DFT results

vacuum-separated HfO$_2$ ($\bar{1}$01) slab containing 10 cation layers and constructed from the monoclinic structure (space group P21/c), nothing adsorbed on either face / r2SCAN+rVV10 (remark: not checked against measurements; the k-mesh can miss a band edge) / ionization energy averaged over both surfaces 6.89 eV / depth of the conduction band minimum below the vacuum level, averaged over both faces 2.38 eV / calculated electronic band gap (counting any surface states) 4.51 eV
(100) slab in vacuum with 8 cation layers cleaved from bulk rock-salt MgO (space group Fm-3m), 2×2 slab model with a 35 Å² cross section, 5 H$_2$O added to each of its two faces / one-shot HSE06 on r2SCAN+rVV10 orbitals and geometries (remark: not checked against measurements; some molecules are loosely bound and turn easily; sensitive to the arrangement of H; the k-mesh can miss a band edge) / ionization energy averaged over both surfaces 5.37 eV / depth of the conduction band minimum below the vacuum level, averaged over both faces 0.65 eV / calculated electronic band gap (counting any surface states) 4.72 eV
free-standing (001) slab of polar orthorhombic (Pca21) ZrO$_2$ with 3 cation layers, polar c axis, 1 O²⁻ moved from the negative face to the positive face per 1×2 surface supercell of 53 Å² / HSE06 on r2SCAN+rVV10 geometries (remark: not checked against measurements; it may have no barrier to the lower form; only metastable; the k-mesh can miss a band edge) / ionization energy at the positive polar face 8.59 eV / IE of the P⁻ face 7.82 eV / EA (positive polar face) 4.14 eV / electron affinity (negative polarization face) 3.38 eV / calculated electronic band gap (counting any surface states) 4.45 eV
free-standing (10-11) film of 8 cation layers cut from hexagonal (P-3m1) La2O3, pristine surface, indexed using lattice parameters 3.9, 3.9 and 6.1 Å / one-shot HSE06 on r2SCAN+rVV10 orbitals and geometries (remark: this method missed its lab check; the k-mesh can miss a band edge) / mean bulk-based ionization potential (IP) of the top and bottom surfaces 3.06 eV
free-standing (101) slab of tetragonal (P42/nmc) HfO$_2$ with 6 cation layers, indexed on a 3.6 × 3.6 × 5.2 Å cell, bare, doped with 1 Si for Hf per 45 Å² cell, dopants in the outermost cation layer / r2SCAN+rVV10 (remark: not checked against measurements; the doped film is only metastable; the k-mesh can miss a band edge) / IE (dopant-side face) 7.29 eV / IE (face away from the dopants) 7.16 eV / EA (surface nearest the dopants) 3.10 eV / electron affinity (E$_{vac}$ − E$_C$), far face 2.97 eV / calculated electronic band gap (counting any surface states) 4.19 eV
free-standing (110) slab of polar orthorhombic (Pca21) Hf$_{0.5}$Zr$_{0.5}$O$_2$ with 7 cation layers, spontaneous polarization along c, Hf/Zr/Hf/Zr plane sequence, bare slab / one-shot HSE06 on r2SCAN+rVV10 orbitals and geometries (remark: this method missed its lab check; the k-mesh can miss a band edge) / ionisation energy I from bulk E$_v$ at the face with higher E$_{vac}$ 7.04 eV / E$_{vac}$ − E$_{VBM}$(bulk) on the side with the lower vacuum level 6.90 eV
substrate-free film of 8 cation layers cut parallel to (10$\bar{1}$0) from a wurtzite-type AlN crystal (P63mc), nothing adsorbed on either face / r2SCAN+rVV10 (remark: not checked against measurements; the k-mesh can miss a band edge) / ionization energy averaged over both surfaces 5.84 eV / depth of the conduction band minimum below the vacuum level, averaged over both faces 2.62 eV / calculated electronic band gap (counting any surface states) 3.23 eV
isolated slab of 6 cation layers cut parallel to the (100) plane of β-Ga$_2$O$_3$ (space group C2/m), indexed with a = 12.2 Å, b = 3.0 Å, c = 5.8 Å, (2×1) slab, each surface with 2 adsorbed NH$_3$ per 35 Å² / one-shot HSE06 on r2SCAN+rVV10 orbitals and geometries (remark: not checked against measurements; some molecules are loosely bound and turn easily; sensitive to the arrangement of H; the k-mesh can miss a band edge) / ionization energy averaged over both surfaces 6.04 eV / depth of the conduction band minimum below the vacuum level, averaged over both faces 1.94 eV / calculated electronic band gap (counting any surface states) 4.09 eV
free-standing (100) film of 4 cation layers cut from body-centred tetragonal (P42/mnm) ZnO, pristine surface, indexed using lattice parameters 5.5, 5.5 and 3.3 Å / HSE06 on r2SCAN+rVV10 geometries (remark: not checked against measurements; the k-mesh can miss a band edge) / ionization energy averaged over both surfaces 6.62 eV / depth of the conduction band minimum below the vacuum level, averaged over both faces 3.95 eV / calculated electronic band gap (counting any surface states) 2.68 eV
a free-standing (101) film of 6 cation layers cut from rutile (P42/mnm) TiO2, 2×1 cell, with 1 NH3 taken up on each face per 50 Å² cell / r2SCAN+rVV10 (remark: the same calculation in HSE06 missed its lab check; sensitive to the arrangement of H; the k-mesh can miss a band edge) / mean bulk-based ionization potential (IP) of the top and bottom surfaces 5.60 eV
vacuum-separated HfO$_2$ (001) slab containing 6 cation layers and constructed from the monoclinic structure (space group P21/c), 2×1 cell, bare, doped with 1 Al for Hf and 1 interstitial H per 53 Å² cell, dopants in the outermost cation layer / r2SCAN+rVV10 (remark: not checked against measurements; the k-mesh can miss a band edge) / IE (dopant-side face) 7.34 eV / IE (face away from the dopants) 7.41 eV / EA (surface nearest the dopants) 3.15 eV / electron affinity (E$_{vac}$ − E$_C$), far face 3.22 eV / calculated electronic band gap (counting any surface states) 4.19 eV
free-standing (101) slab of tetragonal (P42/nmc) Hf$_{0.5}$Zr$_{0.5}$O$_2$ with 6 cation layers, indexed on a 3.6 × 3.6 × 5.2 Å cell, Hf and Zr in alternate planes, bare, doped with 1 Ge for Hf per 45 Å² cell, dopants in the second cation layer / one-shot HSE06 on r2SCAN+rVV10 orbitals and geometries (remark: not checked against measurements; the k-mesh can miss a band edge) / IE (dopant-side face) 7.97 eV / IE (face away from the dopants) 7.89 eV / EA (surface nearest the dopants) 2.39 eV / electron affinity (E$_{vac}$ − E$_C$), far face 2.31 eV / calculated electronic band gap (counting any surface states) 5.58 eV